When an O atom (bonded to 2 In, 1 Ga and 1 Zn; 3.45 Å from the defect) at an O vacancy (charge +2; the missing O was bonded to 1 In, 2 Ga and 1 Zn; nearest metals Ga at 2.1 Å, Ga at 2.2 Å, In at 2.5 Å, Zn at 2.8 Å and Ga at 3.7 Å) in low-density a-InGaZnO4 model with ρ = 5.53 g·cm⁻³ is calculated with HSE06 on r²SCAN geometries (remark: such values missed their lab check; a learned potential made the glass), the NQCC C_Q for ¹⁷O is 4.78 MHz.
When a Pbcn HfO2 (111) slab in vacuum (3 cation layers) (pristine surface, indexed using lattice parameters 4.9, 5.7 and 5.2 Å) is calculated with r²SCAN+rVV10 (remark: not checked against measurements; it may have no barrier to the lower form; only metastable), the average bond distance in metal layer 1 counting inward from the surface (mean of top and bottom) is 2.044 Å and the average bond distance in metal layer 2 counting inward from the surface (mean of top and bottom) is 2.078 Å.
We ran r2SCAN on interstitial fluorine atom at an I₁-type stacking fault on (0001) in ruthenium in #194 and found that its Q_Bader(F), lowest-energy fault site is -0.70 e, its nearest-neighbor distance of F at the most stable fault site is 1.981 Å, its net atomic charge of F from Bader analysis, far from the fault is -0.69 e, its nearest-neighbor distance of F far from the fault is 1.932 Å and its V_rel (far from the fault) is 13.5 Å^3.
We ran r²SCAN ΔSCF on r²SCAN+rVV10 geometries on a C atom (in a molecule with no bond to the surface; bonded to H and 2 N; C-N 1.33 Å) of intact adsorbed 1,2,4-triazole on α-cristobalite SiO2(101) with 4.9 single silanols per nm² (coverage 0.61 per nm²) (remark: its lab check passed, but had no case like this) and found that its C 1s binding energy (referenced to the vacuum level of the adsorbate-free surface, calibrated to one measured line) is 292.97 eV.